DFT results

formula & space group & system & functional & V/N [Å³/atom] \\
\hline
Si$_{5}$Sn & P3m1 & biaxially strained by +0.5% in the (0001) plane & GFN1-xTB (tight binding) & 24 \\
MgCd5Se3Te3 & P3m1 & - & PBEsol & 31 \\
InGaAlSb3 & Imm2 & - & LDA & 30 \\
N$_{3}$TaW$_{2}$ & Immm & - & SevenNet-0 (machine-learned potential) & 10 \\
HgSiO3 & C2/m & at 2 GPa & MACE-MPA-0 (machine-learned potential) & 12 \\
GeTi3O8 & Pmmm & - & GFN1-xTB (tight binding) & 9 \\
RhCo3Si4 & R3 & +0.8% biaxial strain in the (0001) plane & MACE-MPA-0 (machine-learned potential) & 12 \\
Al$_{2}$LaO$_{6}$Y & R32 & biaxially strained by -0.75% in the (10-10) plane & r2SCAN & 10 \\